First-principles data

| crystal | symmetry | case | functional | remark | result |
|---|---|---|---|---|---|
| the aqueous cleavage of the Si-O bond of Si(NH2)2(OH)-OSiH3 (a cluster model of silicon oxynitride) by HF | - | 3 further explicit waters, etchant at 1 mol/L, associative path | ωB97M-V/SMD//B3LYP-D4 | this method missed its lab check; probably overstates the barrier, as another protonated group would leave first | Gibbs energy barrier at 25 °C (largest rise from the reactants or any minimum reached first) 74.5 kJ/mol; log10 of the Eyring rate per bond in s⁻¹ (25 °C, 1 mol/L of etchant) -0.3 |
| one Cl atom replacing one O atom in amorphous In-Ga-Zn oxide (In:Ga:Zn atomic ratio 4:2:3) | - | site: O, original coordination: 3 In (2.07, 2.10, 2.17 Å), Fermi level: CBM, reference states: ½Cl2 and ½O2 | HISS | a learned potential made the glass; not checked against measurements; one site in one model; the ion has left its site, so it's more like an interstitial near a neutral vacancy | formation energy (charge -1) 2.45 eV |
| amorphous form of Ga2O3 | - | O atom (neighbours Ga at 1.86 Å (which has 4 O), Ga at 1.89 Å (5 O), Ga at 1.94 Å (5 O)), non-defective cell, melt-quench realization 1, spectrum broadened by 1 eV, photon energies calibrated using the experimental ZnO peak | LAK with a full core hole on r2SCAN geometries | such values missed their lab check; a learned potential made the glass | onset of the O K-edge absorption (where the cross-section reaches 0.25 Mb) 533.09 eV; centroid of the O K-edge absorption (over 528 to 548 eV) 538.66 eV; peak energy of the O K-edge absorption (1st of 3 peaks) 535.0 eV; peak energy of the O K-edge absorption (2nd of 3 peaks) 536.7 eV; peak energy of the O K-edge absorption (3rd of 3 peaks) 542.2 eV |
| gas-phase electron-impact ion-pair formation C4F10 + e⁻ → C2F5⁺ + C2F5⁻ + e⁻ | - | parent molecule: decafluorobutane | B2GP-PLYP-D3(BJ)//ωB97X-D3(BJ) | not checked against measurements | thermochemical threshold energy at 0 K 11.08 eV |
| amorphous HfO2 with 6.7 OH per nm² | - | reaction O-[C6H11]* + Hf(NMe2)4 → O-Hf(NMe2)3* + [C6H11]NMe2 (Hf(NMe2)4 = tetrakis(dimethylamido)hafnium) at a full inhibitor layer of 3-hexyne (bound by hexyne + H* → C6H11*; 2.5 per nm²), 1.19 nm² cell, gas at 10 Pa | transition-state theory on optB88-vdW//r2SCAN+rVV10 | not checked against measurements; an unconfirmed saddle; one patch of a glass that a learned potential made; the separated products may be too high; with estimated vibrations | log10 of the net rate per site in s⁻¹, ignoring competing reactions (150 °C) -12.5; log10 of the net rate per site in s⁻¹, ignoring competing reactions (250 °C) -11.3; log10 of the net rate per site in s⁻¹, ignoring competing reactions (350 °C) -10.5 |
| surface-bound CH3CH2CH2CH2 on (10-11)-oriented hexagonal MoSi2 with silicon termination | - | - | optB88-vdW//rev-vdW-DF2 | the same calculation in rev-vdW-DF2 missed its lab check | formation energy (against CH4(g) and H2(g)) 1.66 eV |
| H2O adsorbed on Ru(0001) already carrying 9.8 CO adsorbates per square nanometre | - | lateral cell area: 1.02 nm² | rev-vdW-DF2 | - | net Bader charge on the adsorbate 0.10 e; work function change on adsorption -0.30 eV; highest harmonic wavenumber of the adsorbate 3448 cm-1 |
| ordered Hf0.5Zr0.5O2 | Pc, #7 | Ta-H pair (Ta_Hf–H_i), polar orthorhombic phase, Hf and Zr in alternate (001) planes, charge -2, C1 symmetry, local vibrational mode: the 3rd highest of 3 | DFT-r2SCAN | - | share of the mode's kinetic energy (on the defect's H) 0.88; share of the mode's kinetic energy (on an O 2.23 Å from the defect's H) 0.04; share of the mode's kinetic energy (on an O 2.21 Å from the defect's H) 0.04 |
| C2H5(ads) → CH3(ads) + CH2(ads) on TiSi(210) (Si termination, cell axes b < c < a) | - | - | harmonic transition-state theory on optB88-vdW//rev-vdW-DF2 | the same calculation in rev-vdW-DF2 missed its lab check on barriers | log10 of the forward rate constant in s⁻¹ (200 °C) -1.3; log10 of the forward rate constant in s⁻¹ (300 °C) 1.2; log10 of the forward rate constant in s⁻¹ (400 °C) 3.0; log10 of the backward rate constant in s⁻¹ (300 °C, per site at unit coverages) 1.0 |
| amorphous In-Zn mixed oxide with a molar In-to-Zn ratio of 1:3 | - | Zn atom (bonded to 4 O at 1.93 to 1.97 Å), pristine structure from quench run 1 | r2SCAN with semicore states | such values missed their lab check; a learned potential made the glass | quadrupole coupling C_Q of ⁶⁷Zn -11.9 MHz |
| amorphous In-Ga mixed oxide with a molar In-to-Ga ratio of 3:1 | - | O atom (neighbours Ga at 1.90 Å (which has 5 O), In at 2.10 Å (5 O), In at 2.20 Å (6 O), In at 2.32 Å (6 O)), non-defective cell, melt-quench realization 3, spectrum broadened by 1 eV, photon energies calibrated using the experimental ZnO peak | LAK with a full core hole on r2SCAN geometries | not checked against measurements; a learned potential made the glass | peak cross-section of the O K-edge absorption (1st of 2 peaks) 1.07 Mb; peak cross-section of the O K-edge absorption (2nd of 2 peaks) 0.79 Mb |
| OH-terminated amorphous Al2O3 (7.2 OH nm⁻²) | - | reaction Hf(MeCp)2Me(OMe) → Hf(MeCp)2(OMe)* + Me* (Hf(MeCp)2Me(OMe) = methoxo(methyl)bis(methylcyclopentadienyl)hafnium), A = 2.22 nm², P = 10 Pa | transition-state theory on HSE06-D3(BJ)//r2SCAN+rVV10 | r2SCAN+rVV10 missed its lab check on sticking probabilities; includes a rearrangement of the surface; one patch of a glass that a learned potential made; other bonds change too; the product can fall back, so it assumes a further step that takes 1 s; the slab has a lower form; with estimated vibrations | log10 of the net rate per site in s⁻¹, ignoring competing reactions (150 °C) -8.6; log10 of the net rate per site in s⁻¹, ignoring competing reactions (250 °C) -10.5; log10 of the net rate per site in s⁻¹, ignoring competing reactions (350 °C) -11.8; log10 of the net rate per site in s⁻¹, ignoring competing reactions (450 °C) -12.8 |